Computed values

Within DFT-HSE06, Cl substituting for Se (next to 2 Bi, 1 La and 3 Li) in Li2LaBiSe4 [P2/m] (1 in 16) is found to have a theoretical widest gap near the Fermi level of 1.404 eV and a theoretical gap between filled and empty levels of 0.000 eV.
The (100) surface of Ag₄Cu [I4/m, tetragonal] (9.5 Å thick) was studied in r2SCAN+SOC (remark: doubtful: it includes the strain energy of another functional's geometry), where its surface energy equals 1.19 J/m2.
A neutral phosphorus self-interstitial (Pᵢ) in In₃P₂Sb [P3m1, trigonal] (calculated in a cell of 48 atoms) was studied in optPBE-vdW (remark: doubtful: the moment doesn't fit the electron count, so bands are partly filled on this k-mesh), where its theoretical gap between filled and empty levels equals 0.000 eV.
Zr substituting for Ti in TiWNiCu [P4mm] (25% Zr) was studied in DFT-r2SCAN, where its density of states within about 0.4 eV of the Fermi level equals 0.795 states/eV per atom and its spin polarisation near the Fermi level equals 5.74 %.
Ga₄TaNb₃O₁₆ [C2, monoclinic] was studied in DFT-PBEsol, where its volume equals 10.6 Å³/atom.
Within r2SCAN+rVV10, the neutral rhodium vacancy (V(Rh)) (12-fold site) in Rh₃PtGa₂ [P2/m, monoclinic] (calculated in a cell of 24 atoms) is found to have a density of states within about 0.4 eV of the Fermi level of 0.689 states/eV per atom.
Silicon replacing carbon (Si(C)) in Ti₃AuC [Cmcm, orthorhombic] (on 1 of 6 sublattice sites) was studied in MS-PBEl (remark: doubtful: it includes the strain energy of another functional's geometry), where its substitution energy equals 2.94 eV.
Within DFT (LDA), a two-dimensional crystal of GaSe₂ [P1̄, triclinic] (1-layer-thick film) is found to have a theoretical band gap of 0.52 eV.